{"compound": "EuPdIn", "space_group": "Pnma", "method": "r2SCAN", "nearest neighbours (Pd–In) [Å]": 2.82, "nearest neighbours (Eu–Pd) [Å]": 3.10}
{"compound": "MgCl2·10H2O", "space_group": "C2/m", "method": "r2SCAN+rVV10", "nearest neighbours (O–H) [Å]": 0.97, "nearest neighbours (Mg–O) [Å]": 2.06, "nearest neighbours (H–Cl) [Å]": 2.10}
{"compound": "ZrCuAs2", "space_group": "P4/nmm", "method": "r2SCAN", "nearest neighbours (Cu–As) [Å]": 2.51, "nearest neighbours (As–As) [Å]": 2.67, "nearest neighbours (Zr–As) [Å]": 2.83}
{"compound": "Ce2PtP2O", "space_group": "C2/m", "method": "r2SCAN", "nearest neighbours (P–P) [Å]": 2.18, "nearest neighbours (Pt–P) [Å]": 2.33, "nearest neighbours (Ce–O) [Å]": 2.36}
{"compound": "La3Rh2Ge3", "space_group": "Cmcm", "method": "r2SCAN", "nearest neighbours (Rh–Ge) [Å]": 2.50, "nearest neighbours (La–Ge) [Å]": 3.12}
{"compound": "C41H35FeNP2", "space_group": "P1", "method": "r2SCAN+rVV10", "nearest neighbours (H–C) [Å]": 1.08, "nearest neighbours (N–C) [Å]": 1.16, "nearest neighbours (C–C) [Å]": 1.32, "nearest neighbours (C–P) [Å]": 1.82, "nearest neighbours (Fe–C) [Å]": 1.87}
{"compound": "CaNiPdO4", "space_group": "Imma", "method": "r2SCAN+U", "nearest neighbours (Pd–O) [Å]": 2.01, "nearest neighbours (Ni–O) [Å]": 2.07, "nearest neighbours (Ca–O) [Å]": 2.16}
{"compound": "Ca3AgGe3", "space_group": "Cmcm", "method": "r2SCAN", "nearest neighbours (Ge–Ge) [Å]": 2.59, "nearest neighbours (Ag–Ge) [Å]": 2.75, "nearest neighbours (Ca–Ge) [Å]": 3.11}
{"compound": "Ag5Br7", "space_group": "P-1", "method": "r2SCAN+rVV10", "nearest neighbours (Ag–Br) [Å]": 2.66}
{"compound": "CuF2", "space_group": "Pbca", "method": "r2SCAN+U", "nearest neighbours (Cu–F) [Å]": 1.91}
{"compound": "Ta2NbAlB8", "space_group": "P6/mmm", "method": "r2SCAN", "nearest neighbours (B–B) [Å]": 1.76, "nearest neighbours (Al–B) [Å]": 2.39, "nearest neighbours (Ta–B) [Å]": 2.40, "nearest neighbours (Nb–B) [Å]": 2.44}
{"compound": "Tl3Cd2PaSe6", "space_group": "C2/m", "method": "r2SCAN+rVV10", "nearest neighbours (Pa–Se) [Å]": 2.79, "nearest neighbours (Cd–Se) [Å]": 2.83, "nearest neighbours (Tl–Se) [Å]": 3.23}
{"compound": "YPd3P2", "space_group": "C2/m", "method": "r2SCAN", "nearest neighbours (Pd–P) [Å]": 2.27, "nearest neighbours (Y–P) [Å]": 2.95}
{"compound": "BaTeCl6", "space_group": "C2/m", "method": "r2SCAN+rVV10", "nearest neighbours (Te–Cl) [Å]": 2.54, "nearest neighbours (Ba–Cl) [Å]": 3.37}
{"compound": "kingstonite (Rh3S4)", "method": "r2SCAN", "nearest neighbours (Rh–S) [Å]": 2.26, "nearest neighbours (S–S) [Å]": 2.26}
{"compound": "BaPb2Sn3Se6", "space_group": "C2/m", "method": "r2SCAN+rVV10", "nearest neighbours (Sn–Se) [Å]": 2.88, "nearest neighbours (Pb–Se) [Å]": 3.01, "nearest neighbours (Ba–Se) [Å]": 3.19}
{"compound": "Sr2AgIn3Sn4", "space_group": "P-4m2", "method": "r2SCAN", "nearest neighbours (In–Sn) [Å]": 2.79, "nearest neighbours (Ag–Sn) [Å]": 2.91, "nearest neighbours (Sr–Ag) [Å]": 3.69}
{"compound": "CrZn5", "space_group": "P-62m", "method": "r2SCAN", "nearest neighbours (Zn–Zn) [Å]": 2.67, "nearest neighbours (Cr–Zn) [Å]": 2.73}
{"compound": "Ga2Hf5N3", "space_group": "R-3m", "method": "r2SCAN", "nearest neighbours (Hf–N) [Å]": 2.24, "nearest neighbours (Ga–Hf) [Å]": 2.86}
{"compound": "Ca3Cu2Au4", "space_group": "C2/m", "method": "r2SCAN", "nearest neighbours (Cu–Au) [Å]": 2.54, "nearest neighbours (Ca–Au) [Å]": 3.07}
{"compound": "NaTl3Ce2S6", "space_group": "C2/m", "method": "r2SCAN+rVV10", "nearest neighbours (Ce–S) [Å]": 2.71, "nearest neighbours (Na–S) [Å]": 2.88, "nearest neighbours (Tl–S) [Å]": 3.12}
{"compound": "Sc3Sn4", "space_group": "Cmcm", "method": "r2SCAN", "nearest neighbours (Sc–Sn) [Å]": 2.89, "nearest neighbours (Sn–Sn) [Å]": 2.90}
{"compound": "ordered K0.5Na1.5SeO3", "space_group": "P-3", "method": "r2SCAN", "nearest neighbours (Se–O) [Å]": 1.70, "nearest neighbours (Na–O) [Å]": 2.34, "nearest neighbours (K–O) [Å]": 2.78}
{"compound": "K3PaGe2Te6", "space_group": "C2/m", "method": "r2SCAN+rVV10", "nearest neighbours (Pa–Te) [Å]": 3.01, "nearest neighbours (Ge–Te) [Å]": 3.02, "nearest neighbours (K–Te) [Å]": 3.49}
{"compound": "Cu2CdO3", "space_group": "Pmmn", "method": "r2SCAN+U", "nearest neighbours (Cu–O) [Å]": 1.92, "nearest neighbours (Cd–O) [Å]": 2.18}
{"compound": "AuTi4S8", "space_group": "F-43m", "method": "r2SCAN", "nearest neighbours (Au–S) [Å]": 2.39, "nearest neighbours (Ti–S) [Å]": 2.42}
{"compound": "CuInZrSe2S", "space_group": "Cmcm", "method": "r2SCAN", "nearest neighbours (Cu–S) [Å]": 2.32, "nearest neighbours (Cu–Se) [Å]": 2.41, "nearest neighbours (Zr–S) [Å]": 2.61, "nearest neighbours (In–S) [Å]": 3.13}
{"compound": "Ac2CuRuO6", "space_group": "I4/m", "method": "r2SCAN", "nearest neighbours (Ru–O) [Å]": 1.95, "nearest neighbours (Cu–O) [Å]": 2.03, "nearest neighbours (Ac–O) [Å]": 2.59}
{"compound": "Ir2CuB2", "space_group": "I4/mmm", "method": "r2SCAN", "nearest neighbours (B–B) [Å]": 2.05, "nearest neighbours (Ir–B) [Å]": 2.13, "nearest neighbours (Ir–Cu) [Å]": 2.63}
{"compound": "BaCu3Ge2", "space_group": "C2/m", "method": "r2SCAN", "nearest neighbours (Cu–Ge) [Å]": 2.38, "nearest neighbours (Ba–Ge) [Å]": 3.33}
{"compound": "Ba5Y8Zn4O21", "space_group": "I4/m", "method": "r2SCAN", "nearest neighbours (Zn–O) [Å]": 1.97, "nearest neighbours (Y–O) [Å]": 2.28, "nearest neighbours (Ba–O) [Å]": 2.65}
{"compound": "C13H12N4O3S", "space_group": "P21/m", "method": "r2SCAN+rVV10", "nearest neighbours (C–H) [Å]": 1.08, "nearest neighbours (C–O) [Å]": 1.22, "nearest neighbours (C–N) [Å]": 1.34, "nearest neighbours (C–C) [Å]": 1.38, "nearest neighbours (C–S) [Å]": 1.72}